Computed values

- YV2Al4 in I4/mmm, #139: MACE-MPA-0 (machine-learned potential) volume per atom 17.0 Å^3/atom
- Sc4PtNi2Al in R-3m, #166: PBEsol+DMFT largest persistent d-electron local moment in the paramagnet 0.103 μ_B, largest equal-time local magnetic moment of any d shell 1.020 μ_B, quasiparticle mass enhancement 1.151